{"compound": "As2CdSi", "space_group": "Cm, #8", "method": "DFT (PBEsol)", "average DOS within approximately ±0.4 eV of the Fermi level [states/eV per atom]": 0.290, "energy relative to the I-42d ordering [meV per atom]": 168.2}
{"compound": "intermetallic CaAg2Sn2", "space_group": "I4/mmm, #139", "method": "PET-OMat-S (machine-learned potential)", "K0 [GPa]": 48}
{"compound": "zirconium iridium rhodium arsenide Zr4IrRh3As4", "space_group": "P-43m, #215", "method": "rSCAN", "remark": "doubtful: it includes the strain energy of another functional's geometry", "E_form [eV/atom]": -1.13}
{"compound": "GaHSiSr", "space_group": "P3m1, #156", "system": "+2.4% biaxial strain in the (10-10) plane, other dimensions held", "method": "r2SCAN meta-GGA", "computed band gap [eV]": 0.67}
{"compound": "titanium tantalum molybdenum carbide Ti2TaMoC3", "space_group": "P-1, #2", "system": "P-1 order with 80% unlike pairs", "method": "WC", "average DOS within approximately ±0.4 eV of the Fermi level [states/eV per atom]": 0.435}
{"compound": "Fe5Al3", "space_group": "Cmmm", "method": "DFT-LDA", "remark": "without LO-TO splitting", "highest Γ-point phonon frequency [cm-1]": 429}
{"compound": "Nb8Co4SnSb3", "space_group": "Cm", "system": "-1.2% biaxial strain in the (100) plane", "method": "r2SCAN meta-GGA", "atomic volume [Å3/atom]": 17.3}
{"compound": "intermetallic Hf3VCo4", "space_group": "P4/mmm, #123", "system": "-2% biaxial strain in the (001) plane", "method": "DFT (PBEsol)", "total magnetic moment per atom [μB/atom]": 0.34}
{"compound": "RbAgC2N2", "space_group": "R-3m", "method": "RS-DDH", "photon energy at which the absorption coefficient reaches 10 μm⁻¹ [eV]": 7.144, "power reflection coefficient at 589 nm [%]": 3.578, "index of refraction n for 589 nm light": 1.467, "extinction coefficient at 589 nm": 0.000, "index of refraction n for 193 nm light": 1.674, "extinction coefficient at 193 nm": 0.000}
{"compound": "AgAu3Al4O8", "space_group": "Imm2", "method": "r2SCAN meta-GGA", "E_form [eV/atom]": -2.17}
{"compound": "barium calcium titanium oxide BaCaTi2O6", "space_group": "P4/mmm, #123", "method": "evGW0@r2SCAN", "computed direct band gap [eV]": 3.690}
{"compound": "Co4Cu5Ni", "space_group": "P2/m", "method": "PBEsol+DMFT", "maximum PM-phase persistent d-shell moment [Bohr magnetons]": 1.253, "largest instantaneous d-shell moment m_inst [Bohr magnetons]": 1.709, "QP mass enhancement": 3.795}